{"compound": "LiAg4F5", "space_group": "I4/m", "method": "MS-B86bl", "remark": "doubtful: it includes the strain energy of another functional's geometry", "formation energy per atom [eV/atom]": -1.16}
{"compound": "Mo₂N (dimolybdenum nitride)", "space_group": "R-3m", "system": "at 8 GPa", "method": "LDA", "density of states within about 0.2 eV of the Fermi energy [states/eV per atom]": 0.545, "mean magnitude of the group velocity on the Fermi surface [10⁵ m/s]": 4.339}